At the DFT (r2SCAN) level, CaF2-type CoSi2 shows a bulk modulus of 197 GPa. Measurements on CoSi2 (Fm-3m) find a bulk modulus of 158 GPa (298 K, 660 Å film on Si(100), from fitted C11 and C12, Brillouin scattering).
At the MACE-MPA-0 (machine-learned potential) level, ordered RuGe0.125Si0.875 (Cm) shows a bulk modulus of 198 GPa.
At the DFT (PBE) level, InGaAlAs3 (P3m1) shows a bulk modulus of 55 GPa.
According to r2SCAN+SOC, ordered In0.75Ga0.25N (Pm) has a bulk modulus of 150 GPa.
According to DFT (PBE), Ni (Fm-3m) has a bulk modulus of 195 GPa. In the lab, it shows a bulk modulus of 188 GPa (fcc, 0 K).
At the DFT (PBEsol) level, InBNSb (R3m) shows a bulk modulus of 96 GPa.
According to PET-OMAD-S (machine-learned potential), HgBeS2 (P4/mmm) has a bulk modulus of 92 GPa.
According to DFT (PBE), fcc Cu has a bulk modulus of 134 GPa. Experimentally, it has a bulk modulus of 137.8 GPa.